Calculated properties

| compound | space group | theory | result |
|---|---|---|---|
| La5As2O10Br | C2/m | DFT (r2SCAN) | average net Bader charge per La atom 2.16 e; average net Bader charge per As atom 1.70 e; average net Bader charge per O atom -1.34 e; average net Bader charge per Br atom -0.77 e |
| Ca4CuZn3 | Pmm2 | DFT (r2SCAN) | average net Bader charge per Ca atom 1.30 e; average net Bader charge per Cu atom -1.36 e; average net Bader charge per Zn atom -1.28 e |
| Rb2Ni2PoO6 | C2/m | r2SCAN+U | average net Bader charge per Rb atom 0.86 e; average net Bader charge per Ni atom 1.31 e; average net Bader charge per Po atom 2.87 e; average net Bader charge per O atom -1.20 e |
| CaY2Ag | P4mm | DFT (r2SCAN) | average net Bader charge per Ca atom 1.22 e; average net Bader charge per Ag atom -1.76 e |
| CsTlGeF6 | P312 | DFT (r2SCAN) | average net Bader charge per Cs atom 0.95 e; average net Bader charge per Tl atom 0.90 e; average net Bader charge per Ge atom 2.79 e; average net Bader charge per F atom -0.77 e |
| Fr2SeBr4 | I4/mmm | r2SCAN+rVV10 | average net Bader charge per Fr atom 0.86 e; average net Bader charge per Se atom 0.36 e; average net Bader charge per Br atom -0.52 e |
| Ba3Sc2UO9 | P-3m1 | DFT (r2SCAN) | average net Bader charge per Ba atom 1.59 e; average net Bader charge per Sc atom 2.08 e; average net Bader charge per U atom 2.91 e; average net Bader charge per O atom -1.31 e |
| Nb2BSb | P63/mmc | DFT (r2SCAN) | average net Bader charge per Nb atom 1.19 e; average net Bader charge per B atom -1.60 e; average net Bader charge per Sb atom -0.79 e |
| La8Co2Rh3 | C2/m | DFT (r2SCAN) | average net Bader charge per La atom 1.01 e; average net Bader charge per Co atom -1.48 e; average net Bader charge per Rh atom -1.70 e |
| ZnAl2Te2Se2 | P1 | r2SCAN+rVV10 | average net Bader charge per Zn atom 0.71 e; average net Bader charge per Al atom 2.11 e; average net Bader charge per Te atom -1.14 e; average net Bader charge per Se atom -1.33 e |
| Ta2Ni9Au | P4/mmm | DFT (r2SCAN) | average net Bader charge per Ta atom 1.36 e; average net Bader charge per Ni atom -0.24 e; average net Bader charge per Au atom -0.56 e |
| LaTe | P63/mmc | r2SCAN+rVV10 | average net Bader charge per La atom 1.39 e; average net Bader charge per Te atom -1.39 e |
| V6PtSb | Pm-3 | DFT (r2SCAN) | average net Bader charge per V atom 0.61 e; average net Bader charge per Pt atom -2.26 e; average net Bader charge per Sb atom -1.42 e |
| TiNiCuGa | F-43m | DFT (r2SCAN) | average net Bader charge per Ti atom 1.38 e; average net Bader charge per Ni atom -0.80 e; average net Bader charge per Cu atom -0.49 e; average net Bader charge per Ga atom -0.08 e |
| Y8C3NS4 | R-3m | DFT (r2SCAN) | average net Bader charge per Y atom 1.86 e; average net Bader charge per C atom -2.30 e; average net Bader charge per N atom -2.00 e; average net Bader charge per S atom -1.50 e |
| Sr2Zn2Sb2O | P63/mmc | DFT (r2SCAN) | average net Bader charge per Sr atom 1.49 e; average net Bader charge per Zn atom 0.45 e; average net Bader charge per Sb atom -1.23 e; average net Bader charge per O atom -1.41 e |
| Zr2VSi2 | P4/mbm | DFT (r2SCAN) | average net Bader charge per Zr atom 1.35 e; average net Bader charge per V atom 0.48 e; average net Bader charge per Si atom -1.59 e |
| NaAlSe2 | I4/mcm | DFT (r2SCAN) | average net Bader charge per Na atom 0.87 e; average net Bader charge per Al atom 2.23 e; average net Bader charge per Se atom -1.55 e |
| Ta2Co3Ge | P63/mmc | DFT (r2SCAN) | average net Bader charge per Ta atom 1.05 e; average net Bader charge per Co atom -0.55 e; average net Bader charge per Ge atom -0.46 e |
| Mg2Cu3In3 | P63/mcm | DFT (r2SCAN) | average net Bader charge per Mg atom 1.56 e; average net Bader charge per Cu atom -1.01 e; average net Bader charge per In atom -0.03 e |
| Sc2CAs | P63/mmc | DFT (r2SCAN) | average net Bader charge per Sc atom 1.70 e; average net Bader charge per C atom -2.18 e; average net Bader charge per As atom -1.22 e |
| ScHf2Ni4Ge4 | Immm | DFT (r2SCAN) | average net Bader charge per Sc atom 1.54 e; average net Bader charge per Hf atom 1.67 e; average net Bader charge per Ni atom -0.44 e; average net Bader charge per Ge atom -0.78 e |
| Hf8RhPd3 | P4/mmm | DFT (r2SCAN) | average net Bader charge per Rh atom -1.65 e; average net Bader charge per Pd atom -1.50 e |
| Ti6Co2Ir | Immm | DFT (r2SCAN) | average net Bader charge per Ti atom 1.08 e; average net Bader charge per Co atom -1.79 e; average net Bader charge per Ir atom -2.92 e |